Calculated properties

low-density amorphous InGaZnO4 (5.53 g/cm³), O atom (bonded to 4 Zn; to 5 Zn without the defect; 2.78 Å from the defect) at interstitial H (charge -1; as a hydroxyl; nearest metals Ga at 2.4 Å, Zn at 2.5 Å, Ga at 2.7 Å, In at 2.9 Å and Zn at 3.0 Å)
functional: LAK on r2SCAN geometries
remark: such values missed their lab check; a learned potential made the glass; metals trap two of the electrons, and in HSE06 such forms are almost never as stable as charge +1; includes a lasting rearrangement of the glass
C_Q(¹⁷O): -2.59 MHz